{"formula": "free-standing 4-cation-layer film of hexagonal P-3m1 La2O3 with (10-10) faces", "case": "planes indexed in a 3.9 × 3.9 × 6.1 Å lattice, (2×1) surface mesh, loading of 5 H2O/48 Å² on each face", "xc": "one-shot HSE06 on r²SCAN+rVV10 orbitals and geometries", "remark": "not checked against measurements", "energy relative to bulk h-phase (P-3m1) and molecular H2O at 0 K [meV per cation]": -333.4}